Computed values

p(2×2) asymmetric-dimer reconstruction of bare Ge(100), etch step (*Ge)2(*GeCl)GeCl → the surface without it + GeCl2(g) (GeCl2 leaving, with its neighbour's Cl; once the site has reacted with 1 Cl2), surface unit cell of 1.28 nm² by rev-vdW-DF2//r²SCAN+rVV10 (remark: r2SCAN+rVV10 missed its lab check on barriers; a higher saddle may lie on the way; for the first to leave a perfect terrace; it's only for a move to another site; other bonds change too; the saddle covers only part of the step; the saddle may be that of another motion) => barrier height 1.85 eV, reverse barrier height referenced to an intermediate 0.48 eV, overall barrier including desorption (largest rise from any state to a later one) 2.98 eV
a-SiO2 slab with 4.1 surface OH per nm², reaction C5H15N2Si* + H* → CH4 + C4H12N2Si* at a full inhibitor layer of tris(dimethylamino)(methyl)silane (bound by SiMe(NMe2)3 + H* → SiC5H15N2* + C2H7N; 1.4 per nm²), 1.45 nm² surface unit cell by HSE06-D3(BJ)//r²SCAN+rVV10 (remark: r2SCAN+rVV10 missed its lab check on layers' densities and losses; one patch of a glass that a learned potential made; the saddle may be that of another motion; the slab has a lower form) => barrier height 2.89 eV
Si(100)-(2×1), with one H on each dimer atom, etch step (*Si)2(*SiH)SiF + HF(g) → (*Si)(*SiH)SiF2 + *SiH (HF breaking the Si-Si back bond; biaxially strained by +2%), 1.23 nm² cell by rev-vdW-DF2//r²SCAN+rVV10 (remark: r2SCAN+rVV10 missed its lab check on barriers) => energy barrier from the adsorbed reactants to the transition state 1.47 eV, transition-state energy relative to the separated reactants 1.10 eV, backward activation energy Ea,b 1.91 eV
a-Si3N4, reaction Si-N + HF → Si-F + H-N of one molecule with one Si-N bond, local geometry of one bond selected for a low transition state: length 1.78 Å, Si–N–Si angles involving it 116° and 125°, 4 N nearest neighbours at the attacked Si, 3 Si at the leaving N by rev-vdW-DF2 on r²SCAN+rVV10 geometries (remark: barely checked against measurements; a learned potential made the glass; probably about 0.2 eV too low, to judge by coupled cluster on molecules; next to no barrier is left with zero-point energy; the attacked bond doesn't fully break) => barrier height from the molecule's lowest-energy configuration adjacent to the bond 0.05 eV
Cl-terminated Si0.5Ge0.5(100)-(2×1) surface with one Cl per dimer atom, etch step (*Si)SiCl3 → *SiCl + SiCl2(g) (SiCl2 leaving; once the site has reacted with 2 HCl), surface unit cell of 1.22 nm² by RPBE//r²SCAN+rVV10 (remark: r2SCAN+rVV10 missed its lab check on barriers; includes the strain of a crowded layer; one random arrangement of the alloy) => barrier height 1.31 eV, reverse activation energy from the adsorbed products 0.95 eV